r2SCAN+rVV10 gives the (10-11) surface of CoIn (P6/mmm) (10.4 Å film) a DOS near EF (about ±0.2 eV) of 0.415 states/eV per atom, a near-EF spin polarization of -8.23 % and a maximum spin magnetic moment on a single atom of 1.745 μB. HSE06 gives a thin (11-20)-oriented layer of ruthenium monoboride (about 7 Å thick, with Fe for the outermost Ru) a DOS near EF (about ±0.2 eV) of 0.109 states/eV per atom, a near-EF spin polarization of -1.83 % and a maximum spin magnetic moment on a single atom of 2.256 μB.